DFT results

GaInO8Sc2Zn2 (space group Cm, no. 8)
functional: DFT (LDA)
remark: doubtful: it includes the strain energy of another functional's geometry
mixing enthalpy with respect to R3m ScZnInO4 and R3m ScZnGaO4: -4.720 meV per atom

Ga2In3P5 (space group I-4m2, no. 119)
functional: DFT-PBE
remark: doubtful
static ε_r: 14.8

Cl4Cr3InO4 (space group Fmm2, no. 42)
functional: PBE+U
remark: doubtful
m_e*: 1.51 m_0

O7ScSi2Y (space group C2, no. 5)
functional: DFT-PBEsol
m_e*: 1.84 m_0

AgLaO2 (space group P63/mmc, no. 194), (11-20) surface plane, 9.6 Å thick film
functional: HSEsol
CBM depth below vacuum: 1.35 eV

Hg4STe3 (space group P-43m, no. 215)
functional: DFT-PBEsol
remark: doubtful
isotropic shear modulus μ (Hill approximation): 9.37 GPa
Young's modulus E in the Hill approximation: 26.30 GPa
Poisson's ratio (Voigt–Reuss–Hill average): 0.403
polycrystalline longitudinal sound velocity: 2.713 km/s
speed of sound (shear waves, polycrystal): 1.093 km/s
Θ_D (elastic): 115.8 K

ZnSiO3 (space group C2/m)
functional: DFT-PBE
shortest interatomic distance d_min: 1.664 Å

Al2AsP (space group R3m, no. 160), -1% in-plane biaxial strain, (0001)-oriented (pseudocubic {111})
functional: DFT (LDA)
calculated widest DOS gap near the Fermi level E_F: 1.269 eV
calculated energy gap between occupied and unoccupied states: 1.269 eV

TiGeSi (space group C2/c)
functional: DFT-PBEsol
shortest interatomic distance d_min: 2.555 Å

Cl3K2Na (space group P-3m1, no. 164), +1.5% in-plane biaxial strain, (0001)-oriented (pseudocubic {111})
functional: DFT-PBEsol
unit-cell edge length a: 4.314 Å

In2SSe (space group R3m, no. 160), 2D form, 4 ML
functional: TPSS
remark: doubtful
ionization potential: 5.94 eV

D022 Al3Ti, (100) surface plane, 3.8 Å thick film
functional: DFT (LDA)
electronic DOS in a window of about ±0.2 eV centered on the Fermi energy: 1.091 states/eV per atom